HSE06+D3(BJ) predicts that hexagonal Sb<sub>2</sub>Te (space group P-3m1) (+2% (0001) biaxial strain) has a cell volume per atom of 30.1 Å³ per atom.